Ca2CrNiO6 (space group P4/mmm); BLYP; N(E) within ~0.2 eV of E_F 0.455 states/eV per atom; degree of spin polarisation around E_F 64.75 %
Li2HfO3 (space group C2/m), (001) plane strained biaxially by +3%, remaining dimensions unchanged; HSE06@PBE; theoretical smallest direct gap 6.472 eV
La2PdZn (space group P4/mmm); PET-OMat-S (machine-learned potential) (remark: without LO-TO splitting); highest optical phonon frequency at Γ 112 cm⁻¹
Y2InN3 (space group Immm); HSE03; theoretical smallest direct gap 2.575 eV
PdCoSi4 (space group P4/mmm), +0.75% equibiaxial strain in (001); PET-OMAD-S (machine-learned potential) (remark: without LO-TO splitting); highest optical phonon frequency at Γ 386 cm⁻¹
ordered CdSe0.5Te0.5 (space group R3m), -3.6% equibiaxial strain in (0001); PBEsol; unit-cell parameter a 4.290 angstrom; length of lattice vector c 22.51 angstrom; crystallographic density D_x 5.991 g cm⁻³; average distance from each atom to its closest neighbor 2.653 angstrom; shortest Cd–X distance (X in the first shell) 2.614 angstrom; d_max from Cd to its first coordination shell 2.793 angstrom
8H-SiC, (10-10) plane strained biaxially by +1.6%, remaining dimensions unchanged; PBEsol; average distance from each atom to its closest neighbor 1.897 angstrom; shortest C–X distance (X in the first shell) 1.896 angstrom; d_max from C to its first coordination shell 1.920 angstrom
TiNi3GeSi3 (space group Pm), +1.5% equibiaxial strain in (001); PBE; N(E) within ~0.2 eV of E_F 0.611 states/eV per atom; ΔE vs. the undeformed cell 2.912 meV atom⁻¹; avg. in-plane stress (+ = tension) 2.218 GPa
ordered Na3OCl0.5I0.5 (space group P4/mmm); r2SCAN; theoretical smallest direct gap 2.545 eV
NbTa2O6 (space group P-3m1), +1.2% equibiaxial strain in (0001); revPBE; N(E) within ~0.2 eV of E_F 0.501 states/eV per atom
Ga2Al2SiO8 (space group Cm), +1.5% equibiaxial strain in (001); r2SCAN; d_max from Ga to its first coordination shell 2.175 angstrom; perpendicular strain ε_⊥ along the (001) normal -0.914 %
ordered Si0.5Ge0.5 (space group P-3m1), (0001) plane strained biaxially by +4.5%, remaining dimensions unchanged; PBE; lowest zone-centre optic mode frequency (negative when imaginary) 47.98 cm⁻¹